First-principles data

NaRbH₂O₂ [#6], uniaxial strain ε = -2% along [001] by PBE -> strain energy per atom 0.563 meV per atom, uniaxial stress σ (positive in tension) -0.475 GPa
indium monoiodide (InI) [#63], uniaxial strain ε = -0.8% along [010] by PET-OMat-S+D3(BJ) (machine-learned potential) -> strain energy per atom 0.233 meV per atom, uniaxial stress σ (positive in tension) -0.275 GPa
α-tungstia [#129], -3% biaxial strain parallel to (110) by PBEsol -> strain energy per atom 45.84 meV per atom, avg. in-plane stress (+ = tension) -19.42 GPa
Hf2ZrMoN4 [P3m1], +2.4% shear strain between [1-100] and [0001] by PET-OMat-S (machine-learned potential) -> strain energy per atom 2.411 meV per atom, τ_shear 2.709 GPa
hafnium zirconate (HfZrO₄) [#115], uniaxial strain ε = +1.6% along [110] by MACE-MPA-0 (machine-learned potential) -> strain energy per atom 3.783 meV per atom, uniaxial stress σ (positive in tension) 6.544 GPa
diantimony trisulfide (Sb₂S₃) [#166], -1% biaxial strain parallel to (0001) by r²SCAN+D3(BJ) (remark: doubtful: it includes the strain energy of another functional's geometry) -> strain energy per atom 1.217 meV per atom
BaNiS₂ (barium nickel sulfide) [#129], uniaxial strain ε = -1% along [001] by PET-MAD-S 1.6 (machine-learned potential) -> strain energy per atom 0.671 meV per atom, uniaxial stress σ (positive in tension) -1.007 GPa
RbHgF3 [Pm-3m], +3% biaxial strain in the (001) plane by AM05 -> strain energy per atom 9.155 meV per atom, avg. in-plane stress (+ = tension) 2.431 GPa